{"compound": "Sr2Cu2ZrS5", "space_group": "No. 12", "system": "for T = 300 K", "method": "r²SCAN", "lattice thermal conductivity along the a axis [W/m-K]": 1.4, "b-axis lattice thermal conductivity [W/m-K]": 3.0, "phonon thermal conductivity parallel to c [W/m-K]": 1.2}